{"formula": "common salt", "sg": "Immm", "case": "Te-for-Cl substitution (TeCl), +0.75% biaxial strain in the (110) plane, 1/16 doping", "xc": "DFT (LDA)", "total spin magnetic moment of the cell [Bohr magnetons]": 1, "largest local spin magnetic moment μ_spin [Bohr magnetons]": 0.480}
{"formula": "Ge3 Ru4 V1", "sg": "I4/mmm", "xc": "DFT-PBEsol", "elastic modulus C33 [GPa]": 412.1, "elastic modulus C44 [GPa]": 77.12, "largest local spin magnetic moment μ_spin [Bohr magnetons]": 0.777, "VRH Poisson's ratio": 0.331, "polycrystalline longitudinal sound velocity [km/s]": 5.987, "transverse elastic wave velocity in the polycrystal [km/s]": 3.009}
{"formula": "Ga13Pb2As12Sb3", "sg": "Cm", "case": "close pair", "xc": "optB88-vdW", "remark": "doubtful: it includes the strain energy of another functional's geometry", "pair interaction energy (negative = attractive) [eV]": -0.062}
{"formula": "Hg3 S4 Se2 Zn3", "sg": "Cm", "xc": "HISS+SOC", "calculated largest energy gap near the Fermi level [eV]": 1.628, "calculated HOMO-LUMO gap [eV]": 1.628}
{"formula": "Pd1 S6 Ta2", "sg": "C2/m", "case": "Zr-for-Ta substitution (ZrTa), 1 in every 6 substituted", "xc": "vdW-DF-cx", "DOS within ~0.4 eV of E_F [states/eV per atom]": 0.226}
{"formula": "ordered Ta0.25Nb0.75P", "sg": "P1", "case": "neutral P vacancy (VP) (site 4 of 5), 32-atom cell, chemical potentials of the pure elements", "xc": "DFT-r2SCAN", "ΔE_f [eV]": 4.43}
{"formula": "Cs2Cu2ZrTe4", "sg": "C222", "xc": "DFT-r2SCAN", "cell length a [Å]": 6.291, "lattice parameter b [Å]": 15.54, "length of lattice vector c [Å]": 6.291}
{"formula": "columbium", "case": "film with its surfaces parallel to the (111) planes, thickness ~11 Å, W replacing the outermost Nb atoms", "xc": "DFT-r2SCAN", "DOS within ~0.2 eV of E_F [states/eV per atom]": 1.163}
{"formula": "Cu1 Ni1 S4", "case": "P-for-S substitution (PS) (site 2 of 2) in a sheet, 1 in every 24 substituted", "xc": "DFT-PBEsol", "E_vac − E_F [eV]": 5.00}
{"formula": "Re1 S1 Te1", "sg": "F-43m", "case": "W-for-Re substitution (WRe), 1 in every 16 substituted", "xc": "DFT-PBEsol", "remark": "doubtful", "ΔE_sub [eV]": -0.68}
{"formula": "Ir3 S1 Se1 Te4", "sg": "Cm", "xc": "DFT-HSE06", "DOS within ~0.4 eV of E_F [states/eV per atom]": 0.146}
{"formula": "Cu1 Mg3 Pd1", "sg": "Cmcm", "case": "(100) slab, film thickness 6.7 Å", "xc": "DFT-HSE06", "remark": "doubtful: it includes the strain energy of another functional's geometry", "E_surf [J/m²]": 0.98}
{"formula": "Ca1 Ga2 Ru1", "sg": "R-3m", "case": "(11-20) slab, film thickness 4.2 Å", "xc": "PET-MAD-S 1.6 (machine-learned potential)", "E_surf [J/m²]": 1.08}
{"formula": "Nb5 Ta8", "sg": "P-1", "case": "(100) slab, film thickness 10.5 Å", "xc": "DFT-r2SCAN", "E_vac − E_F [eV]": 4.10}
{"formula": "La3Y3PSb5", "sg": "P1", "xc": "PET-OMat-S (machine-learned potential)", "isotropic shear modulus μ (Hill approximation) [GPa]": 30.09, "Hill-averaged Young's modulus [GPa]": 76.66, "highest phonon frequency at q = 0 for the cell used in the calculation [cm^-1]": 219.0, "energy of mixing ΔE_mix (reference states: La6PSb5 and Y6PSb5, both in space group C2/m) [meV/atom]": 7.041, "VRH Poisson's ratio": 0.274, "polycrystalline longitudinal sound velocity [km/s]": 4.051}
{"formula": "barium hydride nitride", "sg": "P-3m1", "case": "(11-20) slab, film thickness 7.7 Å", "xc": "DFT-HSE06", "E_surf [J/m²]": 0.41}
{"formula": "Pb1 S1 Sn1 Te1", "sg": "P21/m", "xc": "DFT-r2SCAN", "hole effective mass (harmonic mean over directions) [m0]": 0.125}
{"formula": "Nb8 Ta1", "sg": "I4/mmm", "case": "(100) slab, film thickness 9.8 Å", "xc": "DFT-HSE06", "remark": "doubtful: it includes the strain energy of another functional's geometry", "E_surf [J/m²]": 2.37}
{"formula": "LiInW2O8", "sg": "C2/c", "case": "Cu substituting for Li, 1 in 4", "xc": "vdW-DF2", "remark": "doubtful: it includes the strain energy of another functional's geometry", "ΔE_sub [eV]": 3.50}
{"formula": "LaYAuSi3", "sg": "Fmmm", "case": "neutral Si interstitial, 24-atom cell", "xc": "DFT-r2SCAN", "maximum host-atom displacement Δr_max [Å]": 1.142}
{"formula": "Mo3 Te8 V1", "sg": "P-6m2", "case": "neutral vanadium-on-Te antisite defect (site 1 of 4), supercell size: 36 atoms", "xc": "DFT (LDA)", "remark": "doubtful: the moment doesn't fit the electron count, so bands are partly filled on this k-mesh", "total spin magnetic moment of the cell [Bohr magnetons]": 3.403, "largest local spin magnetic moment μ_spin [Bohr magnetons]": 1.189}
{"formula": "lanthanum orthotantalate", "sg": "I41/a", "case": "(001) slab, film thickness 11.5 Å", "xc": "N12-SX", "calculated VBM–CBM gap [eV]": 6.01}
{"formula": "Ca1 Pt2 Y1", "sg": "Amm2", "case": "(110) slab, film thickness 10.0 Å", "xc": "DFT-HSE06", "E_vac − E_F [eV]": 3.19}
{"formula": "Ba1 Pd2 Sr1 Zn2", "sg": "C2/m", "xc": "MACE-MPA-0 (machine-learned potential)", "volume [Å3/atom]": 26.0}
{"formula": "Al1 Ca1 Pt1", "sg": "Pnma", "case": "(100) slab, film thickness 10.6 Å", "xc": "DFT-HSE06", "E_vac − E_F [eV]": 4.07}
{"formula": "Ti2TaAl3", "sg": "Cmmm", "case": "(010) surface, 17.8 Å film", "xc": "DFT-PBEsol", "calculated VBM–CBM gap [eV]": 0.00}
{"formula": "Zr2PdAl2", "sg": "P4/mbm", "case": "(100) surface, 19.4 Å film", "xc": "DFT (LDA)", "DOS within ~0.2 eV of E_F [states/eV per atom]": 0.613}
{"formula": "Mo1 Nb2 Se8 W1", "sg": "P1", "xc": "optB88-vdW", "DOS within ~0.4 eV of E_F [states/eV per atom]": 0.541}
{"formula": "Au2 Ca1 In1", "sg": "Fm-3m", "case": "Ga-for-Au substitution (GaAu), 1 in every 16 substituted", "xc": "DFT (LDA)", "DOS within ~0.4 eV of E_F [states/eV per atom]": 0.375}
{"formula": "U2N2Te", "sg": "I4/mmm", "xc": "DFT (LDA)", "ΔH_f [eV per atom]": -1.38}
{"formula": "Al1 In1 N4 Y2", "sg": "Pm", "case": "neutral Al vacancy (VAl), supercell size: 32 atoms", "xc": "DFT (LDA)", "total spin magnetic moment of the cell [Bohr magnetons]": 3, "largest local spin magnetic moment μ_spin [Bohr magnetons]": 0.436}
{"formula": "Cu2 Ga1 Rh1 Sc4", "sg": "R-3m", "case": "(10-10) slab, film thickness 4.0 Å", "xc": "r2SCAN+D3(BJ)", "DOS within ~0.2 eV of E_F [states/eV per atom]": 0.953}